DFT results

Crystal  Symmetry  System  Functional  Calculated energy gap [eV]
F6ZnZr  R-3, No. 148  +1.6% uniaxial strain along [0001]  ωB97X  13.6
GeSiN2O  Cm  +1.5% biaxial strain in the (001) plane, other dimensions held  PBE0  5.9
AsB3P4Sb2  R3m, No. 160  -  DFT (LDA)  0.0
SrCa4CdS6  C2/m  on the lattice of SrCa4CdSe6  DFT (r2SCAN)  2.7